Q: What does r2SCAN ΔSCF on r2SCAN+rVV10 geometries give for a surface Hf atom (bonded to 6 O, and to N of the adsorbate; 1.9 Å below the adsorbate-free surface's top heavy atom) beside the adsorbed product of the step O-H* + Zr(NMe2)4 → O-Zr(NMe2)3* + HNMe2 on HfO₂(1̄11) (monoclinic, hydroxylated, 2.3 terminal OH + 2.3 bridging OH + 2.3 H₂O per nm²) (0.76 nm⁻² coverage) (remark: its lab check passed, but had no case like this; its calibration, in a metal, may not carry over; the product may have lower forms; less sure for a transition metal in a compound)?
A: The EB(Hf 4f7/2) (adsorbate-free surface E_vac = 0, calibrated to one experimental line) is 21.12 eV.

Task: estimate the PBEsol result for Co substituting for Ti at the coincidence interface of C54 TiSi2(001) with Ti-terminated TiN(111) (1.38 nm² per solute atom, 7:19 coincidence of surface unit cells, 4.2° in-plane rotation, strain in TiN of -3.1% and -3.6%, a-axis shortest and c-axis longest) (remark: the same calculation in r2SCAN missed its lab check; an idealized interface, with no sites tried inside the TiN; the host has moments that may be an artifact; the interface was relaxed in a higher electronic state; the fracture surfaces are metastable; the conductor would break within itself first).
Answer: ΔW_sep per solute atom (Rice-Wang), solute on the TiSi₂ fracture surface, negative for embrittlement -0.24 eV

Task: estimate the LAK on r2SCAN geometries result for the metal atom (of those within 4 Å) whose 1s level changes most at an O vacancy (charge +2) in non-crystalline In-Ga oxide of metal composition In:Ga = 1:1 (remark: such values missed their lab check, which had only other elements; a learned potential made the glass; some sites aren't minima in HSE06; some sites include a lasting rearrangement of the glass).
Answer: 27-site mean of the magnitude of C_Q = eQV_zz/h for In-115 where the atom in question is In 240 MHz, ¹¹⁵In quadrupole coupling e²qQ/h (C_Q), smallest magnitude among 27 sites occupied by In 96 MHz, largest ¹¹⁵In NMR quadrupolar coupling magnitude C_Q among 27 sites where the atom in question is indium 386 MHz, standard deviation (1σ) of the magnitude of the ¹¹⁵In quadrupolar coupling constant C_Q over 27 In sites 69 MHz, site-averaged magnitude of C_Q for ¹¹⁵In coordinated to 4 O (4 sites) 282 MHz and site-averaged magnitude of C_Q for ¹¹⁵In coordinated to 5 O (16 sites) 227 MHz

Task: estimate the r²SCAN result for cleavage along a (111) plane doped with Al at Cu sites in cubic Cu (copper) (Fm3̄m) (2.01 Al atoms/nm² (1 per 9 primitive surface cells), charge-neutral supercell, cleaved between atomic layers 2.06 Å apart) (remark: not checked against measurements).
Answer: energy per unit cross-sectional area to cleave into two relaxed surfaces 3.08 J/m2